First-principles data

Calculations on the reaction [C4H9S]* + HfCp(OMe)3 → OMe* + [C4H9S]Hf(C5H5)(OMe)2 (HfCp(OMe)3 = (cyclopentadienyl)trimethoxohafnium) at a full inhibitor layer of butanethiol (bound by BuSH → C4H9S* + ½ H2; 6.1 per nm²) on W (110), bare (1.48 nm² surface unit cell) with rev-vdW-DF2//r²SCAN+rVV10 (remark: not checked against measurements; an inhibitor lifts off the surface, over an unknown barrier; from a constrained structure, not a true saddle) yield a transition-state energy (relative to the separated reactants) of 6.76 eV and an activation barrier (from the adsorbed state) of 7.14 eV.

With rev-vdW-DF2//r²SCAN+rVV10, we obtain for the reaction [C4H9S]* + Al(iBu)3 → iBu* + [C4H9S]Al(iBu)2 (Al(iBu)3 = triisobutylaluminium) at a full inhibitor layer of butanethiol (bound by BuSH → C4H9S* + ½ H2; 5.7 per nm²) on Ru (0001), bare (1.57 nm² surface unit cell) (remark: not checked against measurements; a surface atom is drawn up, over an unknown barrier; an inhibitor lifts off the surface, over an unknown barrier; from a constrained structure, not a true saddle) a transition-state energy (relative to the separated reactants) of 4.88 eV and an activation barrier (from the adsorbed state) of 5.49 eV.

Calculations on the reaction O-H* + HfCl4 → O-HfCl3* + HCl at a full inhibitor layer of butyltrihydroxysilane (bound by Si(nBu)(OH)3 + OH* → SiC4H11O3* + H2O; 4.2 per nm²), less one molecule per cell, on amorphous HfO2 with 6.7 OH per nm² (1.19 nm² cell) with r²SCAN+rVV10 (remark: not checked against measurements; from a constrained structure, not a true saddle; one patch of a glass that a learned potential made; the reference layer relaxed to a lower form) yield a transition-state energy (relative to the separated reactants) of -0.57 eV, an activation barrier (from the adsorbed state) of 1.04 eV and a shift of the transition-state energy by the inhibitor (inhibited less uninhibited surface, each at its best site) of 1.08 eV.